Computed values

According to r²SCAN, tantalum pentoxide (Ta2O5) [Cmmm] (+3% uniaxial strain parallel to [100]) has a hole conductivity effective mass (directional harmonic mean) of 2.264 m_e.

At the GFN1-xTB (tight binding) level, a sheet of ordered WSe1.5S0.5 (uniaxial Δa/a0 = +2%, with a the shortest lattice vector) shows a hole conductivity effective mass (directional harmonic mean) of 0.762 m_e, an E_strain of 3.919 meV per atom and a uniaxial stress as force per unit width (positive for tension) of 1.981 N/m.